Within TASK, Cs₂SrCaCl₆ (Fm3̄m) is found to have an electron effective mass m* of 0.87 m0.
Within r2SCAN-L, MgSiAs₂ (Pna2₁) is found to have an electron effective mass m* of 0.42 m0.
Within DFT (r2SCAN), Ti₂Rh₂AsP (P4̄m2) (remark: doubtful) is found to have an electron effective mass m* of 0.60 m0.
LiAgIn2Se3Te (P1) was studied in N12, where its electron effective mass m* equals 0.12 m0.
Within PBEsol+D3, BeMgCd₂Te₃Se (Cm) is found to have an electron effective mass m* of 0.12 m0.
Within DFT (r2SCAN), CsNaSe (P6̄m2) is found to have an electron effective mass m* of 0.29 m0.
Within HISS, Zr₃Pt₄As₄ (I4̄2m) is found to have an electron effective mass m* of 0.32 m0.
Within r2SCAN+rVV10, CdSn2I6 (C2/m) is found to have an electron effective mass m* of 0.39 m0.
Within DFT (PBEsol), CsScS₂ (P6₃/mmc) is found to have an electron effective mass m* of 0.52 m0.
Within hybrid DFT (HSE06), Lu2GeMoO8 (I-4) is found to have an electron effective mass m* of 2.90 m0.
KRbGeAs₂ (Ima2) was studied in AM05 (remark: doubtful), where its electron effective mass m* equals 0.17 m0.
ZnInGaSe₃Te (P1) was studied in DFT (PBEsol), where its electron effective mass m* equals 0.12 m0.